Computed values

formula; symmetry; system; theory; remark; result
Cu3Au-type ScIr3; -; -; RPBE; -; lattice parameter a 3.9646 Å
zinc-blende-type Ga0.75Sc0.25N alloyed with In at a cation fraction of 12.5%; -; fully relaxed, single Ga30Sc12In6N48 SQS; GGA-PBEsol; not checked against measurements; lattice parameter a 4.644 Å
layered hexagonal (held flat) AlN with Mg on 16.7% of the cation sites and Zr on 16.7% of the cation sites; -; stress-free, one quasi-random Al32Mg8Zr8N48 cell; GGA-PBEsol; not checked against measurements; "lattice parameter a 3.425 Å; lattice constant c 4.294 Å"
NbVP; Pnma; c > a > b; r²SCAN; -; "lattice parameter a 6.390 Å; lattice parameter b 3.403 Å; lattice parameter c 7.693 Å"
wurtzite AlN; -; (0001) film at -2% biaxial strain; r²SCAN; not checked against measurements; "lattice parameter a 3.045 Å; lattice constant c 5.032 Å"
polar orthorhombic (Pca21) HfO2 with Si on 6.25% of the cation sites, with the dopants filling adjacent cation planes in turn, normal to the polar phase's c axis; -; stress-free, Hf30Si2O64 cell; GGA-PBEsol; not checked against measurements; "lattice parameter a 5.256 Å; lattice constant b 5.004 Å; lattice constant c 5.029 Å"
polar orthorhombic (Pca21) Hf0.5Zr0.5O2 with Gd on 12.5% of the cation sites and Ta on 12.5% of the cation sites; -; stress-free, one quasi-random Hf12Zr12Gd4Ta4O64 cell; LDA; not checked against measurements; "lattice parameter a 5.214 Å; lattice constant b 5.027 Å; lattice constant c 5.044 Å"
wurtzite AlN alloyed with Ca and Hf at 16.7% and 16.7% of the cation sites, respectively; -; fully relaxed, single Al32Ca8Hf8N48 SQS; GGA-PBEsol; not checked against measurements; "lattice parameter a 3.303 Å; lattice constant c 5.135 Å"
Ga-doped layered hexagonal Al0.67Sc0.33N (16.7% of cation sites, layers held flat); -; pinned to the wurtzite polymorph's (0001) surface mesh, biaxial in-plane strain of -2%, cation disorder from a single Al24Sc16Ga8N48 SQS; r²SCAN; not checked against measurements; "lattice parameter a 3.207 Å; lattice constant c 4.743 Å"
MgAl2; I41/amd; -; RPBE; -; "lattice parameter a 4.2156 Å; lattice parameter c 25.3531 Å"
AlN (wurtzite), In content 8.33% of cation sites; -; (0001) growth plane, 0% biaxial strain, disorder represented by a single quasi-random Al44In4N48 supercell; GGA-PBEsol; not checked against measurements; "lattice parameter a 3.146 Å; lattice constant c 5.048 Å"
Li-substituted wurtzite Zn0.67Mg0.33O, 8.33% on cation sites, with 4.17% of O sites vacant to compensate; -; fully relaxed, single Zn28Mg16Li4O46 SQS; GGA-PBEsol; not checked against measurements; "lattice parameter a 3.258 Å; lattice constant c 5.167 Å"
Al-substituted SrTiO3 perovskite (2 Al replacing Ti, 1 O vacancy, 4-f.u. cell); -; lowest-energy config. found, stress = 0, SG P4/mmm, pseudocubic a ≤ b ≤ c; GGA-PBEsol; not checked against measurements; "lattice parameter a 3.810 Å; lattice parameter b 3.810 Å; lattice parameter c 3.889 Å; volume per f.u. 56.45 Å^3; average cation–anion–cation bond angle between linked octahedra 171.7 deg"
rutile-type TiO2–HfO2 superlattice with (100) interfaces; -; layers 5 and 1 cation planes thick, unstressed P2 cell, in the ideal rutile frame; r2SCAN+rVV10; "not checked against measurements; the rutile cell can't hold a distortion that may lower it"; "lattice parameter a 4.623 Å; lattice parameter b 4.616 Å; lattice parameter c 3.006 Å; volume per f.u. 32.07 Å^3; largest absolute difference between a cell angle and 90° 0.1 deg"
Zr-substituted anatase TiO2 (2 Zr on Ti sites per 8 formula units); -; SG P-1, 1 SQS cell, unstressed, ideal-anatase axes a ≤ b; r2SCAN+rVV10; not checked against measurements; "lattice parameter a 3.829 Å; lattice parameter b 3.831 Å; lattice parameter c 9.861 Å; volume per f.u. 36.16 Å^3; largest absolute difference between a cell angle and 90° 0.2 deg"
wurtzite AlN alloyed with Li and V at 4.17% and 4.17% of the cation sites, respectively; -; fully relaxed, single Al44Li2V2N48 SQS; r²SCAN; not checked against measurements; "lattice parameter a 3.118 Å; lattice constant c 4.976 Å"